Calculated properties

We ran LAK on r2SCAN geometries on an O atom (bonded to 3 Ga; 3.20 Å from the defect) at an O vacancy (charge 0; the missing O was bonded to 2 In and 1 Zn; nearest metals In at 1.8 Å, In at 1.9 Å, Zn at 2.0 Å, Ga at 3.0 Å and Zn at 3.4 Å) in amorphous InGaZnO4 (cooled at 3 K/ps) (remark: such values missed their lab check; a learned potential made the glass) and found that its quadrupole coupling C_Q of ¹⁷O is 5.68 MHz.